Calculated properties

1. Au2 O6 Ru1 Sc1 (space group #2): DFT-r2SCAN E_form -1.29 eV per atom
2. cation-ordered rock salt Li3NbO4: DFT-r2SCAN B0 104 GPa
3. Ir3 Pa1 Pt1 Sb3 Sc3 Te1 (space group #160): DFT-r2SCAN net spin moment 0.00 μ_B/atom
4. Gd3 In1 O6 (space group #148): DFT-r2SCAN B0 147 GPa
5. ordered V3Sb0.5P0.5 (space group #53): DFT-r2SCAN net spin moment 0.00 μ_B/atom
6. Al2 Mg1 Sb2 Se4 (space group #164): vdW-DF3-opt2 mean atomic volume 26.8 Å3/atom
7. Cu1 O4 Y2 (space group #139): r2SCAN+U net spin moment 0.00 μ_B/atom
8. Hf4 La3 N3 (space group #147): DFT-r2SCAN (remark: the magnetic order is undecided) net spin moment 0.02 μ_B/atom